First-principles data

We ran optB88-vdW//rev-vdW-DF2 on CH₃CH₂OH(a) → CH₃CHOH(a) + H(a) on the Mo(110) surface with a preadsorbed fluorine density of 10.7 atoms/nm² (1.12 nm² cell) (remark: the same calculation in rev-vdW-DF2 missed its lab check on clean surfaces' barriers; the layer has a lower arrangement that the search missed; the barrier may be too high, as the path starts above the reactants' lowest state; the layer rearranges into a higher form than its reference, and a lower one may exist) and found that its transition-state energy relative to the adsorbed reactant is 1.35 eV and its E_TS(covered) − E_TS(clean), both relative to the gas phase is 0.21 eV.
We ran HSE on hydrogen replacing oxygen (H_O) in ordered Hf₀.₅Zr₀.₅O₂ in P1̄, #2 (an ordered alloy, on the 2i site with 1 Hf + 2 Zr + 1 O neighbours at a mean 2.20 Å) and found that its d_min(H–Zr), q = +1 is 2.13 Å, its H displacement from the ideal lattice site, charge state +1 is 0.05 Å, its d_min(H–Zr), q = 0 is 2.10 Å, its H displacement from the ideal lattice site, charge state 0 is 0.11 Å, its d_min(H–Hf), q = -1 is 2.01 Å and its H displacement from the ideal lattice site, charge state -1 is 0.56 Å.
When wurtzite GaN alloyed with Sc at 16.7% of the cation sites ((0001) film at -2% biaxial strain, one quasi-random Ga40Sc8N48 cell, single domain) is calculated with r2SCAN+rVV10 (remark: not checked against measurements), the second-order elastic constant C11 is 343 GPa, the second-order elastic constant C12 is 162 GPa, the second-order elastic constant C13 is 125 GPa, the second-order elastic constant C33 is 357 GPa and the second-order elastic constant C44 is 76 GPa.
When the dissociation of an isolated GeH₂Br molecule into GeH₂ and Br⁻ upon capture of a free electron is calculated with B2GP-PLYP-D3(BJ)//ωB97X-D3(BJ) (remark: not checked against measurements), the thermochemical onset at 0 K is -0.75 eV.
When the reaction CuCl* + CNCH3(g) → CuCl(CNCH3)* at the added Cu atom (originally bonded to 3 Cu) on Cu(111) with an adatom (1.37 nm² cell) is calculated with r2SCAN+rVV10 (remark: not checked against measurements), the ligand uptake energy (negative = exothermic) is -1.70 eV.
When tungsten replacing yttrium (W_Y) in YAl₃N₄ in Cm, #8 (an ordered alloy) is calculated with HSE, the E_ZPL (electron capture, initial charge +3) is 2.11 eV, the relaxation energy for electron capture in charge state +3 is 0.71 eV, the average phonon energy for electron capture in charge state +3 is 97 meV, the lower-bound Huang-Rhys factor for capture of an electron by the defect with charge +3 is 7.3, the classical electron capture barrier for charge state +3 is 0.69 eV and the peak emission energy E_em for electron capture at charge +3 (if radiative) is 1.40 eV.
We ran TASK on substitutional Ga on an Hf site near the amorphous HfO₂/amorphous InGaZn₄O₇ interface (6.1 Å into the amorphous HfO2 from interface 1, at a site bonded to 7 O) (remark: one site in one model; shallow levels aren't counted; includes a wider rearrangement of the stack) and found that its q(E_F = E_VBM), a-InGaZn₄O₇ is 1 e and its defect charge state with the Fermi level at the conduction band edge of amorphous InGaZn₄O₇ is -1 e.
We ran HSE on a nitrogen vacancy defect (Vac_N) in hexagonal BN (at the measured lattice, charge 0, spin 1/2, about Cs symmetry, nucleus: N with 3 B at 1.44 to 1.45 Å, 4.38 Å from the atom with the most spin, mean of 2 alike) and found that its ¹⁴N principal hyperfine coupling constant (smallest in magnitude) is 1.15 MHz, its ¹⁴N A-tensor eigenvalue of intermediate magnitude is 1.16 MHz, its largest-magnitude principal value of the ¹⁴N hyperfine tensor is 2.43 MHz and its part of the ¹⁴N hyperfine constant a_iso due to core-electron spin polarization is -0.32 MHz.
We ran HSE on interstitial chromium (Crᵢ) in zinc-blende CdS in F4̄3m, #216 (remark: a lower state may be missing; a charge may not be stable; a further charge may be stable; this method missed its lab check) and found that its highest stable charge q is 3 e.
When the aqueous cleavage of the Si-H bond of SiH(SiH3)2-H (a cluster model of silicon) by HF with acetic acid (3 further explicit waters, etchant at 1 mol/L, its parts already together, associative path) is calculated with r2SCAN-D4/SMD//B3LYP-D4 (remark: this method missed its lab check), the ΔG_RC relative to isolated reactants (T = 25 °C) is 31.6 kJ mol⁻¹, the Gibbs energy of the addition intermediate at 25 °C measured from the isolated reactants is 79.6 kJ mol⁻¹ and the Gibbs free energy change from the separated reactants to the product complex at 25 °C is -25.0 kJ mol⁻¹.
We ran DFT-LDA on polar o-Hf₀.₅Zr₀.₅O₂ with 6.25% of the cations replaced by Y and 1.56% of the O sites left vacant as compensation (clamped to the polar phase's (111) plane at -1% biaxial strain, in its own lowest orientation, one quasi-random Hf15Zr15Y2O63 cell) (remark: not checked against measurements) and found that its short lattice constant of the pseudocubic cell is 5.005 Å, its intermediate pseudocubic lattice constant is 5.028 Å and its pseudocubic long-axis length is 5.180 Å.
When a Zn atom (bonded to 5 O; 3.53 Å from the defect) at interstitial H (charge -1; as a hydroxyl; nearest metals In at 2.5 Å, In at 2.6 Å, Zn at 2.6 Å, Zn at 2.7 Å and In at 2.9 Å) in a-In–Ga–Zn–O with cation ratio In:Ga:Zn = 5:1:6 is calculated with r²SCAN (remark: not checked against measurements; a learned potential made the glass; it may ionize in a larger cell; metals trap two of the electrons, and in HSE06 such forms are almost never as stable as charge +1; includes a lasting rearrangement of the glass; without the cell's charged background, about 0.2 eV higher per unit of positive charge; with the core hole its sign may differ), the Zn 1s XPS binding energy shift (initial-state approximation) referenced to the mean of all Zn sites in the defect-free film is -0.28 eV and the Zn 1s BE shift (initial state only, same atom, defective minus pristine) is -0.08 eV.